Simulation summary

According to PET-OMat-S (machine-learned potential), cubic PuCo$_2$ (space group Fd-3m) has an E$_f$ of -0.01 eV per atom.